Computed values

Task: estimate the DFT (PBE) result for Cr3C2N in P-62m (-1.6% biaxial strain in the (0001) plane) (remark: doubtful).
Answer: lattice constant a 4.603 Å, lattice constant c 2.612 Å, density 6.721 g/cm³, mean distance to the nearest neighbour 2.011 Å, shortest distance from Cr to its first shell of neighbours 2.008 Å and longest distance from Cr to its first shell of neighbours 2.019 Å

Q: What does PET-OMAD-S (machine-learned potential) give for ZrTaC2 in P4/mmm?
A: The bulk modulus is 262 GPa.

Task: estimate the DFT (PBEsol) result for In2CrO6 in P-31m (+3% uniaxial strain along [0001]).
Answer: lowest optical phonon at the zone centre (negative if imaginary) -138.4 cm⁻¹

Task: estimate the DFT (PBEsol) result for NbV2W3 in Cmmm.
Answer: volume 15.2 Å³/atom

Task: estimate the HSE06@PBE result for greenockite (CdS).
Answer: calculated band gap 2.19 eV
When it is measured, the band gap is 2.45 eV (wurtzite, direct).

Task: estimate the DFT (PBE) result for gamma′-Fe3PdN.
Answer: lattice constant a 3.858 Å, density 8.326 g/cm³, mean distance to the nearest neighbour 2.089 Å, shortest distance from N to its first shell of neighbours 1.929 Å and longest distance from N to its first shell of neighbours 1.929 Å
In experiments on it, a = 3.866 Å (perovskite-like, M on 1a corner site).

Q: What does PBE+D3 give for InGaS2 in P-6m2?
A: The calculated smallest direct gap is 0.921 eV.

Task: estimate the DFT (PBEsol) result for GaAlN2 in P3m1.
Answer: mean electron effective mass 0.24 m_e